r2SCAN+U run on spinel cobalt manganite finished: bulk modulus B = 155 GPa
PBEsol run on BaZrN2 (space group P4/nmm) finished: bulk modulus B = 109 GPa
r²SCAN run on monoclinic B3 Cs1 Mg4 N6 (space group No. 12) finished: bulk modulus B = 76 GPa
r2SCAN+rVV10 run on Ag3PTe4 (space group Pmn21) finished: bulk modulus B = 41 GPa